Simulation summary

crystal	space group	system	method	result
Ti7HfC	P3m1	-	r2SCAN	cell volume per atom 16.7 A^3/atom
Mn2TiK4Sb4	I-42m	-	r2SCAN+rVV10	largest atomic magnetic moment 4.29 μB; saturation magnetisation μ_0M_s 0.00 T; magnetic energy difference ΔE = E_other − EFM (lowest-energy other order) -21.1 meV per magnetic atom
Mn2PSe	C2	-	r2SCAN+rVV10	ΔEf -0.49 eV per atom
V2NaCl6	R3	-	r2SCAN+U	theoretical minimum direct band gap 0.48 eV
Pb2BaF6	P-3m1	-	DD-r2SCANH with spin-orbit coupling	minimum direct energy gap less the fundamental gap with the dielectric-dependent hybrid DD-r²SCANH 0.09 eV
LiBO2	P21	-	r2SCAN	bulk modulus B0 58 GPa
MoFeO4Cl	P4/nmm	-	r2SCAN+rVV10	mass per unit volume 3.69 g/cm³; decomposition energy ΔEd (compound minus competing phases) 9 meV/atom; cohesive energy 5.20 eV per atom
beta-MnO2	-	element: Mn	PBEsol+U+V (U and V by linear response)	maximum local magnetic moment (PBEsol+U+V) 2.67 μB
Mg2SCl2	P-3m1	-	evGW0 from r2SCAN	minimum direct band gap (evGW0) 6.78 eV
V4AsCl5	C2/m	-	HSE06	theoretical electronic band gap 2.73 eV
CuBaSeF	P4/nmm	-	DD-r2SCANH with spin-orbit coupling	minimum direct energy gap less the fundamental gap with the dielectric-dependent hybrid DD-r²SCANH 0.00 eV
LiSO3F	C2/m	-	HSE06	theoretical minimum direct band gap 8.04 eV